crystal  symmetry  case  theory  remark  result
Co2NiSn  P4/mmm  -  HSEsol  without LO-TO splitting  highest Γ-point phonon frequency 262 cm-1
N2 Nb1 V1  P6̄m2  -  MS2  doubtful: it includes the strain energy of another functional's geometry  E − E(Imm2 ordering) 11.34 meV atom⁻¹
CSi4  Imm2  -  DFT (PBEsol)  -  mean atomic volume 15.5 Å³ per atom
Nb2 O10 Ta1 V1  Cm  under 2 GPa  DFT (PBEsol)  -  calculated E_g (direct) 1.190 eV
Co3 Ni1 Ru2  Pm  -  optPBE-vdW  -  magnetic moment 0.78 μB per atom
Se2 Te4 V3  P3m1  -  HSE06+D3(BJ)  -  density of states within about 0.2 eV of the Fermi energy 0.110 states/eV per atom; spin polarization near the Fermi level 20.54 %; largest local spin magnetic moment μ_spin 1.476 Bohr magnetons
Hf3S5Te  P3m1  -  r2SCAN+D3(BJ)  -  ΔH_f -1.73 eV per atom
K2 O7 Pb1 Sn2 Sr1  P3  -  WC  -  calculated E_g (direct) 2.858 eV
Al7 In1 N8  P3̄m1  -  HSE06 hybrid DFT  -  calculated E_g (direct) 5.306 eV; median energy of optical excitations 10.27 eV
Pd6 Si1  P4/mmm  -  M06-SX  -  density of states within about 0.2 eV of the Fermi energy 0.210 states/eV per atom
AuAg8  I4/mmm  +1.5% biaxial strain in the (001) plane  r2SCAN meta-GGA  -  unit-cell edge length a 8.865 Å; lattice constant c 4.003 Å; mass density 11.19 g/cc; mean nearest-neighbour distance 2.891 Å; shortest Ag nearest-neighbour distance 2.891 Å; d_max from Ag to its first coordination shell 2.958 Å
Al1 Bi3 Ga3 P1  Pmm2  -  DFT (PBEsol)  without LO-TO splitting  highest Γ-point phonon frequency 344 cm-1